ZnSiO3 (space group Ibam), Bi substituting for Si, 1 in 8 by rev-vdW-DF2 → net spin moment of the cell 1 μB, largest spin moment on one atom 0.191 μB